DFT results

Formula  Case  Functional  Remark  Result
SiMe3(NHSiMe3) adsorbed on bare amorphous InGaZnO4  coverage 0.86 per nm², intact  r2SCAN+rVV10  not checked against measurements; one small patch, and a learned potential made the glass; a bond of the surface opens  adsorption energy (negative if bound) -2.25 eV
amorphous SiO2 with 4.1 Si-CH3 per nm²  C atom (in a molecule with no bond to the surface; bonded to 3 H and C; one of 4 alike) of intact adsorbed Zr(NEtMe)4, coverage 0.69 per nm²  r2SCAN+rVV10  one small patch, and a learned potential made the glass  bond length C-H 1.09 Å; bond length C-C 1.53 Å; height above the adsorbate-free surface's top heavy atom 1.9 Å